InTe (Fm-3m), -3% uniaxial strain along [001], other dimensions held; GGA-PBE; minimum optical phonon frequency ω_min at the Γ point (imaginary modes negative): 73.04 cm⁻¹